Computed values

Compound	Case	Method	Remark	Energy of reaction with all species adsorbed separately [eV]
the reaction Ru(CH3C(O)CHC(CH2)O)(acac)(CO)2* → Ru(acac)(CO)2* + CH3C(O)CHC(CH2)O* on Ru(10-11)	acac: acetylacetonate	rev-vdW-DF2	this method puts whole depositions too far uphill	-0.96
the reaction CNH2* → NH2* + C* on Mo(110)	-	optB88-vdW//rev-vdW-DF2	not checked against measurements	-0.79